Calculated properties

Q: What does r2SCAN, from the Fermi surface give for Pt4 Si7 (space group R3̄m)?
A: The mean free-carrier plasma frequency ω_pl is 4.12 eV.

Q: What does r2SCAN, from the Fermi surface give for Heusler Co2MnSi (space group Fm-3m)?
A: The mean free-carrier plasma frequency ω_pl is 4.86 eV.

Task: estimate the r2SCAN, from the Fermi surface result for ThRu2Si2 (space group I4/mmm).
Answer: mean free-carrier plasma frequency ω_pl 4.50 eV

Q: What does r2SCAN, from the Fermi surface give for Ir2 W1 (space group Cmcm)?
A: The mean free-carrier plasma frequency ω_pl is 5.58 eV.

Q: What does r2SCAN, from the Fermi surface give for Mn1 Ni1 (space group Imma)?
A: The mean free-carrier plasma frequency ω_pl is 2.62 eV.

Q: What does r2SCAN, from the Fermi surface give for Be1 Co3 Ta2 (space group P6₃/mmc)?
A: The mean free-carrier plasma frequency ω_pl is 2.58 eV.

Q: What does r2SCAN, from the Fermi surface give for Al3 Hf2 Ni1 (space group R3̄m)?
A: The mean free-carrier plasma frequency ω_pl is 2.32 eV.

Q: What does r2SCAN, from the Fermi surface give for La1 O4 Sc2 (space group Cmcm)?
A: The mean free-carrier plasma frequency ω_pl is 2.87 eV.